Computed values

formula  space group  system  theory  remark  result
Σ17 (334)[1-10] symmetric tilt grain boundary in bcc Mo  -  -  r²SCAN + Landauer transport  this method missed its lab check; may not be converged  specific resistance 0.741 fΩ m²; mean electron reflection probability 47.3 %; Landauer conductance per area 0.6377 ×10¹⁵ S/m²
AlN (wurtzite), Zn content 8.33% and Si content 8.33% of cation sites  -  (0001) film, -1% biaxial strain, one Al40Zn4Si4N48 SQS  DFT (r2SCAN)  not checked against measurements  longitudinal sound speed along c at open circuit 10.87 km/s
4H-SiC  P63mc  H_i-S_C, 4H polytype, charge +1, Cs symmetry, atom: the defect's H, with 3 Si as neighbours  DFT (r2SCAN)  -  on-site force constant (stiffest axis, with all other atoms held) 17.1 eV/Å²; on-site force constant (middle axis, with all other atoms held) 7.29 eV/Å²; on-site force constant (softest axis, with all other atoms held) 6.16 eV/Å²; harmonic zero-point energy with H less that with D 87 meV
B/P co-doped amorphous silica (3 B and 2 P per 14 Si, Si28B6P4O75 supercell)  -  reaction P-O + H2 → P-H + H-O of one molecule with one P-O bond, at one 1.57 Å bond selected for low product energy, attacked P coordinated by 4 O, leaving O by 1 P and 1 Si, P–O–Si angle 163°  PBE0-D3(BJ) on r²SCAN+rVV10 geometries  the glass is a bond-switching model  calculated gap of the cell at Γ (before the molecule comes) 7.81 eV; calculated gap of the cell at Γ (with the molecule beside it, before it reacts) 7.85 eV; calculated gap of the cell at Γ (in the product) 7.84 eV
Cl/Si(111)  -  reaction P(SiH3)3(g) + Cl* → P(SiH3)2* + SiH3Cl(g) (exchange with a surface group; the two bonds swap partners) at a surface Si atom, slab area 1.15 nm² per cell  HSE06-D3(BJ)//r²SCAN+rVV10  its k-points omit Γ, so the gap may be too wide  calculated gap of the thin slab with its surface states (before the step) 1.62 eV; highest occupied level of the slab (before the step, relative to vacuum) -6.32 eV; lowest unoccupied level of the slab (before the step, relative to vacuum) -4.70 eV; calculated gap of the thin slab with its surface states (at the transition state) 1.63 eV; calculated gap of the thin slab with its surface states (after the step, with any gaseous product gone) 1.59 eV; highest occupied level of the slab (after the step, with any gaseous product gone, relative to vacuum) -6.06 eV
AlN (wurtzite), Sr content 8.33% and Sn content 8.33% of cation sites  -  fully relaxed Al40Sr4Sn4N48 supercell, one special quasi-random structure  DFT (LDA)  -  longitudinal sound speed along c at open circuit 9.08 km/s
polar AbA BcB configuration of parallel bilayer WSe2  -  anion positions in capital letters, lowest atomic plane first  optB86b-vdW  not checked against measurements  valence band maximum relative to the vacuum above -5.222 eV; conduction band minimum relative to the vacuum above -3.847 eV
a Si dangling bond (backed by three O) near the interface of SiO2 on Si0.75Ge0.25(110) strained to Si  -  4.3 Å into the amorphous SiO2 from interface 2  hybrid DFT (HSE06)  one site in one model; one charge is only metastable; this method missed its lab check  transition level above valence band of Si0.75Ge0.25 (0/-1) 1.73 eV; transition level below conduction band of Si0.75Ge0.25 (0/-1) -0.84 eV; transition level above valence band of amorphous SiO2 (0/-1) 5.59 eV; transition level below conduction band of amorphous SiO2 (0/-1) 1.88 eV
amorphous SiO2 with 4.1 OH per nm²  -  reaction [C11H19O2]* + Ru(tmm)(CO)3 → [C11H19O2]Ru(tmm)(CO)2* + CO (Ru(tmm)(CO)3 = tricarbonyl(trimethylenemethane)ruthenium) at a full inhibitor layer of 2,2,6,6-tetramethyl-3,5-heptanedione (enol) (bound by Hthd + OH* → C11H19O2* + H2O; 1.4 per nm²), 1.45 nm² cell  HSE06-D3(BJ)//r²SCAN+rVV10  not checked against measurements; one patch of a glass that a learned potential made; the reference layer relaxed to a lower form; the slab has a lower form  reaction energy (from the separated reactants to the adsorbed products) 1.45 eV; reaction energy (from the separated reactants to the separated products) 1.46 eV
hydroxylated monoclinic HfO2(-111) surface (2.3 terminal OH/nm², 2.3 bridging OH/nm²)  -  surface Hf atom (bonded to 7 O and H; 2.0 Å below the adsorbate-free surface's top heavy atom) beside intact adsorbed trisilylamine, at a coverage of 0.76/nm²  HSE06 ΔSCF on r²SCAN+rVV10 geometries  its lab check passed, but had no case like this; its calibration, in a metal, may not carry over; less sure for a transition metal in a compound  core-level Hf 4f7/2 binding energy (from the vacuum level of the adsorbate-free surface, calibrated to one measured line) 21.50 eV
gallium-doped wurtzite Al0.75Sc0.25N (8.33% of cation sites)  -  (0001) film, 0% biaxial strain, one Al32Sc12Ga4N48 SQS  DFT (r2SCAN)  not checked against measurements  static permittivity perpendicular to c (at fixed strain) 9.23; static permittivity along c (at fixed strain) 11.99
isolated system of one neutral potassium atom and one neutral nickel atom  -  lowest-energy state found, separate α and β spatial orbitals  scalar-relativistic Hartree-Fock  unlike r2SCAN's  net number of unpaired spins (0.25 Å apart) 3; net number of unpaired spins (0.35 Å apart) 3; net number of unpaired spins (0.4 Å apart) 3
amorphous InGaZnO4 (cooled at 3 K/ps)  -  O atom (bonded to 2 In and 1 Ga; 3.22 Å from the defect) at an O vacancy (charge +2; the missing O was bonded to 2 In and 1 Ga; nearest metals In at 2.5 Å, In at 2.6 Å, Ga at 2.6 Å, Ga at 3.2 Å and Zn at 3.2 Å)  DFT (r2SCAN)  not checked against measurements; a learned potential made the glass; without the cell's charged background, about 0.2 eV higher per unit of positive charge; with the core hole its sign may differ  initial-state O 1s binding-energy shift (relative to its element's mean in the defect-free film) 0.12 eV; initial-state O 1s binding-energy shift (relative to the same atom without the defect) -0.12 eV
bare anatase TiO2(101) slab  -  ordered monolayer of the sulfonic acid C18H38O3S (R-SO3H → RSO3* + H*, R = octadecyl, H* on a surface anion), 5.17 × 10¹⁴ molecules/cm², 2 per cell  BEEF-vdW on rev-vdW-DF2 geometries  this kind of calculation missed its lab check; such changes were mostly too negative  change in work function on coating (the step in the vacuum level, with no band bending) -0.79 eV
loss of one Cl atom from adsorbed BCl2 to the Ir(111) surface, leaving BCl* and Cl*  -  -  optB88-vdW//rev-vdW-DF2  the same calculation in rev-vdW-DF2 missed its lab check  activation barrier from the adsorbed reactant 0.09 eV
reaction CH2CH* + O* → C2H2* + OH* on the Rh(111) surface  -  -  rev-vdW-DF2  not checked against measurements  reaction energy (each species adsorbed separately) -0.13 eV
HBr adsorbed on W(110), with half a layer of O in threefold hollows (2×1)  -  coverage 0.88 per nm², intact  vdW-DF2  not checked against measurements; at best metastable, as a reacted form is lower in r2SCAN+rVV10  adsorption energy (negative if bound) -0.27 eV
coherent epitaxial Pt layer on clean ZrN(100)  -  -  DFT-PBEsol  the same calculation in r2SCAN+rVV10 missed its lab check on wetting; the program warned about an electronic state; includes a change of the substrate itself  binding energy per atom of the first monolayer against free atoms (positive if bound) 5.25 eV
aqueous-phase reaction of HF2⁻ with GeF3-GeH3 (Ge cluster model) that breaks the Ge-Ge bond  -  plus 3 explicit H2O, etchant conc. 1 M, proceeding associatively  r²SCAN-D4/SMD//B3LYP-D4  this method missed its lab check  Gibbs energy of the fourth transition state relative to the separated reactants (2 H transfers, 25 °C) 99.5 kJ/mol; Gibbs energy of the product complex relative to the separated reactants (25 °C) -15.4 kJ/mol
Si_C defect near the polar-face SiO2/4H-SiC interface  -  6.4 Å into the 4H-SiC from interface 1, the Si face, (0001), of 4H-SiC against SiO2, at a site bonded to 4 Si, Fermi level at the VBM of 4H-SiC, against Si and graphite  HISS  one site in one model; not checked against measurements  formation energy (charge +2) 3.99 eV; formation energy (charge +1) 3.76 eV; formation energy (charge 0) 4.20 eV
short-circuited Ag(111)/ZrO2(001)/Ag(111) capacitor with a polar Pca2_1 film  -  8 cation planes thick, fcc Ag strained to fit the film, abrupt single-domain model, polarization counted from cubic fluorite, at the interface that the polarization points toward  r²SCAN+rVV10  not checked against measurements; the electrode is strained by up to 5.3%  areal density of contacts from the film's O to the electrode's Ag 3.8 per nm²; shortest length of contacts from the film's O to the electrode's Ag 2.47 Å; mean length of contacts from the film's O to the electrode's Ag 2.49 Å; areal density of contacts from the film's Zr to the electrode's Ag 22.5 per nm²; shortest length of contacts from the film's Zr to the electrode's Ag 2.96 Å; mean length of contacts from the film's Zr to the electrode's Ag 3.28 Å
amorphous In-Ga oxide (In:Ga = 3:1)  -  Ga atom (with a share of the trapped electrons; neighbours O at 1.83, 1.88 and 2.03 Å; nearest metal In at 2.70 Å; 2.69 Å from the defect) at an O vacancy holding one H (charge -1; as H on metal; the missing O was bonded to 1 In and 2 Ga; nearest metals Ga at 1.8 Å, In at 2.0 Å, Ga at 2.7 Å, Ga at 3.0 Å and Ga at 3.5 Å)  LAK on r²SCAN geometries  such values missed their lab check; a learned potential made the glass; it may ionize in a larger cell; metals trap two of the electrons, and in HSE06 such forms are almost never as stable as charge +1  quadrupole coupling C_Q of ⁷¹Ga 23.6 MHz; field-gradient asymmetry η 0.32
[VO2(C2H4O2)(H2O)3]+ in aqueous media  -  distorted octahedral, singlet, ligand bound by 1 carboxyl O, protonated at carboxyl O; ligand, in any protonation state: acetate  ωB97M-V/SMD//B3LYP-D4 with no outer waters  -  Wiberg bond order from V to the ligand's carboxyl O 0.18; lowest Wiberg bond order from V to oxo 1.81; highest Wiberg bond order from V to oxo 1.98; lowest Wiberg bond order from V to water 0.20; highest Wiberg bond order from V to water 0.35
clean (100) surface of MgO  -  reaction Mg* + 2 H(Me2amd)(g) → Mg vacancy holding 2 H + Mg(Me2amd)2(g) (Me2amd = N,N'-dimethylacetamidinate) at a top Mg atom (originally bonded to 5 O), 1.41 nm^2 surface supercell  rev-vdW-DF2//r²SCAN+rVV10  r2SCAN+rVV10 missed its lab check on which materials etch  overall reaction energy per atom removed 1.59 eV